Computed values

[optB88-vdW//rev-vdW-DF2] Al(C2H5)I(ads) → Al(C2H5)(ads) + I(ads) on Al/Cu-terminated θ-CuAl2(101) (remark: the same calculation in rev-vdW-DF2 missed its lab check): activation barrier from the adsorbed reactant = 0.31 eV
[rev-vdW-DF2] reaction Ir(EtCp)(cod)* → Ir(EtCp)* + cod* on Ir(111) precovered with 3.7 CO per nm², 1.61 nm² cell, cod: 1,5-cyclooctadiene (remark: this method missed its lab check on clean surfaces' barriers; the barrier may be too high, as the path starts above the reactants' lowest state; a lower path, on which other bonds change too, may exist; DFT didn't follow the whole path): activation barrier from the adsorbed reactant = 1.83 eV, energy of the transition state relative to the gas-phase reactant = 0.43 eV
[rev-vdW-DF2] reaction Mo(PhMe)2* → Mo(cyclo[C(CH2)CHCHCHCHCH])(PhMe)* + H* on Mo(110) precovered with 9.1 O per nm², A = 1.75 nm² (remark: this method missed its lab check on clean surfaces' barriers; includes a transfer of charge that depends on the cell, and is probably overstated; the barrier may be too high, as the path starts above the reactants' lowest state; the layer rearranges into a higher form than its reference, and a lower one may exist): activation barrier from the adsorbed reactant = 1.14 eV
[rev-vdW-DF2] the reaction SiBr3CH3* → SiBr3* + CH3* on Si-terminated HfSi(210) (axes b < c < a) (remark: this method missed its lab check; the path may rise further; only an estimate, as no saddle converged; further bonds break past the saddle): activation barrier from the adsorbed reactant = 0.11 eV, energy of the transition state relative to the gas-phase reactant = -0.78 eV